{"compound": "GaPtMg2", "space_group": "F-43m", "system": "(100) face", "method": "DFT-r2SCAN", "surface energy [J m-2]": 0.71}
{"compound": "β′-MoO3", "system": "(100) face", "method": "r²SCAN+U+rVV10", "surface energy [J m-2]": 0.53}
{"compound": "InGe6Se8", "space_group": "R-3", "system": "(01-15) face", "method": "r²SCAN+rVV10", "surface energy [J m-2]": 0.21}
{"compound": "LaNi2Ir3", "space_group": "P6/mmm", "system": "(21-32) surface, no spin", "method": "DFT-PBEsol", "surface energy [J m-2]": 2.35}
{"compound": "Al4NiGeO9", "space_group": "Cc", "system": "(010) face", "method": "r²SCAN+U", "surface energy [J m-2]": 1.94}
{"compound": "MoTa2K2TeO12", "space_group": "C2", "system": "(001) face", "method": "DFT-r2SCAN", "surface energy [J m-2]": 0.77}
{"compound": "TlNa14", "space_group": "P4_2/mnm", "system": "(100) face", "method": "DFT-r2SCAN", "remark": "perhaps lowered by a distortion", "surface energy [J m-2]": 0.24}
{"compound": "Ti2CBi2", "space_group": "R-3m", "system": "(0001) face", "method": "vdW-DF-cx", "surface energy [J m-2]": 0.20}
{"compound": "Ti21ZnLi2Se42I", "space_group": "R3", "system": "(0001) face", "method": "r²SCAN+rVV10", "surface energy [J m-2]": 0.05}
{"compound": "TiMg2O4", "space_group": "P4_122", "system": "(210) face", "method": "DFT-PBEsol", "surface energy [J m-2]": 1.38}
{"compound": "CaAl4O7", "space_group": "C2/c", "system": "(100) surface", "method": "DFT-r2SCAN", "surface energy [J m-2]": 0.93}
{"compound": "Cs12Zn5GeSe12", "space_group": "P1", "system": "(010) surface, another cut", "method": "r²SCAN+rVV10", "surface energy [J m-2]": 0.22}